When anti-Th3P4-type Y$_4$Sb$_3$ is calculated with DFT-PBE, the density is 6.14 g/cm³, the energy above competing phases is 23 meV/atom, the cohesive energy is 4.59 eV/atom and the states at Fermi level is 1.05 per eV per atom.
We ran DFT-HSE06 on ZnSb$_2$O$_4$ (space group P4$_2$/mbc) and found that its calculated band gap is 3.6 eV.
When KNaO (space group Pnma) is calculated with DFT-r2SCAN, the magnetic moment is 0.0 μB per atom.
We ran DFT-r2SCAN on K$_2$Ag$_2$GeS$_4$ (space group Fddd) and found that its magnetic moment is 0.0 μB per atom.
We ran r2SCAN+rVV10 on GdIBrCl (space group P$\bar{1}$) and found that its largest atomic moment is 6.95 μB, its magnetisation is 0.00 T and its lead of parallel spins over the best other order is -2 meV per magnetic atom.
When ThAsS (space group P4/nmm) is calculated with r2SCAN+rVV10, the density is 8.41 g/cm³, the energy above competing phases is 19 meV/atom, the cohesive energy is 5.95 eV/atom and the states at Fermi level is 0.33 per eV per atom.
When TbPtAl$_2$ (space group Cmcm) is calculated with DFT-r2SCAN, the formation energy is -1.1 eV per atom.
When Y$_2$Co$_2$Ga (space group Immm) is calculated with DFT-r2SCAN, the density is 6.44 g/cm³, the energy above competing phases is 70 meV/atom, the cohesive energy is 4.43 eV/atom and the states at Fermi level is 0.35 per eV per atom.
When NaBi$_3$O$_4$Br$_2$ (space group Amm2) is calculated with DFT-r2SCAN, the formation energy is -1.4 eV per atom.
When the (101) surface of NiTi$_2$S$_4$ (space group C2/m) is calculated with r2SCAN+rVV10, the surface energy is 0.7 J/m².
We ran PBEsol+U+V (U and V by linear response) on CaRhF$_5$ (space group C2/c) (element: Rh) and found that its largest moment of an atom by PBEsol+U+V is 0.00 μB.
When LiNb2Se4 (space group P-3m1) is calculated with DFT-r2SCAN, the magnetic moment is 0.0 μB per atom.